PdNiF6 (R-3, no. 148), (10-10) surface, d_slab = 5.7 Å
functional: HSE12
net magnetic moment: 0.12 μB/atom

MnCo4Ga5 (P4/mmm, no. 123)
functional: DFT (PBEsol)
net magnetic moment: 0.24 μB/atom

sanguite (KCuCl3) (P2_1/c, no. 14), (010) surface, d_slab = 13.7 Å
functional: r2SCAN meta-GGA
remark: not the ground state
net magnetic moment: 0.20 μB/atom

Fe5B2 (Cmmm, no. 65), (100) surface, d_slab = 7.2 Å
functional: AM05
net magnetic moment: 1.58 μB/atom

Fe7InN2 (Fm-3m, no. 225)
functional: BEEF-vdW
net magnetic moment: 1.61 μB/atom

La2FeGe4 (Amm2), (110) surface, 7.6 Å film
functional: DFT (PBEsol)
remark: doubtful
net magnetic moment: 0.18 μB/atom

Cr3Rh7 (C2/m), (100) surface, 13.2 Å film
functional: vdW-DF-cx
remark: not the ground state
net magnetic moment: 0.50 μB/atom

RhSeSO8 (Cm, no. 8)
functional: HSE06+D3(BJ)
net magnetic moment: 0.09 μB/atom